{"compound": "In3Al4P4As3", "space_group": "R3m", "method": "GFN1-xTB (tight binding)", "average volume per atom [Å3/atom]": 23.3}
{"compound": "Nd2MnO4 (neodymium manganese oxide)", "space_group": "I4/mmm", "method": "PBE", "remark": "doubtful: differences from other cells or methods may come from unequal k-meshes, smearings or other settings", "max. atomic spin moment m_s [μB]": 2.849}
{"compound": "Cs2SnCdI6 (cesium tin cadmium iodide)", "space_group": "P4/m", "method": "PBE+D3", "calculated smallest valence-to-conduction band gap at the same k-point [eV]": 1.501}
{"compound": "HfV4S5Se5", "space_group": "P3m1", "system": "at 4 GPa", "method": "optB86b-vdW", "remark": "doubtful", "net spin moment [μB/atom]": 0.08}